With DFT (r2SCAN), we obtain for zinc orthoarsenite (Zn$_3$As$_2$O$_6$) (space group Pbam, no. 55) a shear modulus G of 19 GPa and a Young's modulus (Y) of 52 GPa.
With r2SCAN+U+rVV10, we obtain for copper(II) metaphosphate (CuP$_2$O$_6$) (space group P2/c, no. 13) a shear modulus G of 23 GPa and a Young's modulus (Y) of 60 GPa.
With DFT (r2SCAN), we obtain for Y$_7$TcSi$_8$O$_{28}$ (space group P1, no. 1) a shear modulus G of 60 GPa and a Young's modulus (Y) of 153 GPa.
With r2SCAN+rVV10, we obtain for calcium magnesium telluride (CaMgTe$_2$) (space group I4$_1$/amd, no. 141) a shear modulus G of 29 GPa and a Young's modulus (Y) of 71 GPa.
Calculations on yttrium scandium oxide (Y$_3$ScO$_6$) (space group Ibca, no. 73) with DFT (r2SCAN) yield a shear modulus G of 70 GPa and a Young's modulus (Y) of 182 GPa.
Calculations on molybdenum oxide (Mo$_5$O$_{12}$) (space group P2$_1$3, no. 198) with r2SCAN+U yield a shear modulus G of 27 GPa and a Young's modulus (Y) of 69 GPa.
Calculations on strontium iridium beryllium boride (SrIr$_2$BeB) (space group I4mm, no. 107) with DFT (r2SCAN) yield a shear modulus G of 60 GPa and a Young's modulus (Y) of 150 GPa.
With DFT (r2SCAN), we obtain for Ti3Os5Ge2 (space group R-3m) a shear modulus G of 140 GPa and a Young's modulus (Y) of 360 GPa.